First-principles data

| formula | case | theory | remark | thermodynamic charge-state transition energy (+1/0) measured from the valence band top of amorphous Al2O3 [eV] |
|---|---|---|---|---|
| V_O with added H near the a-Al2O3/a-SiO2 interface | z = 0.6 Å into amorphous Al2O3, with z = 0 at interface 1 | r²SCAN | one site in one model; one charge is only metastable; the glass itself may hold the carrier; includes a wider rearrangement of the stack; the same calculation in HSE06 missed its lab check | 4.94 |